First-principles data

Sn₄Ag (101) surface [P4/nbm], 8.8 Å thick / DFT-LDA (remark: doubtful) / DOS within ~0.2 eV of E_F: 0.386 states/eV per atom
In₂Te, film, in (100) orientation,, ~9 Å thick, outermost In replaced by Tl / DFT-LDA / DOS within ~0.2 eV of E_F: 0.429 states/eV per atom
IrSr₆Ba₈ [R3̄], Rb at the Ba position (12-fold site), on 1 of 16 sublattice sites / optB88-vdW (remark: doubtful: it includes the strain energy of another functional's geometry) / substitution energy E_sub: 0.1 eV
VNb₇ [I4/mmm] / r²SCAN+rVV10 / DOS within ~0.4 eV of E_F: 1.404 states/eV per atom
AlIn₆As₅Sb₂ [P1], neutral native In interstitial, 28-atom simulation cell, with respect to the elemental phases / PBEsol+D3 (remark: doubtful: it includes the strain energy of another functional's geometry) / E_f: 2.2 eV
BiLuO₄ (001) surface [P2/c], 10.8 Å thick / r²SCAN+SOC / valence band maximum below the vacuum level: 7.6 eV
CuIr₈ (110) surface [I4/mmm], 17.2 Å thick / HSE / DOS within ~0.2 eV of E_F: 0.773 states/eV per atom
TiP₂S₆ [R3], 2D form, number of layers: 1 / rVV10 / m_h* (harmonic average over directions): 1.105 m_0
Sn₂In₂AuSb (112̄0) surface [R3̄m], 5.4 Å thick / r²SCAN / E_surf: 0.3 J/m²
LaNi2BiAs [P4/nmm] / GGA-PBEsol (remark: without LO-TO splitting) / top zone-centre optical mode: 246 1/cm
Ag₃Au (010) surface [C2/m], 7.2 Å thick / HSE / DOS within ~0.2 eV of E_F: 0.232 states/eV per atom
Sn₂GaCr₁₂ [I4/m] / HSE / computed energy gap: 0.0 eV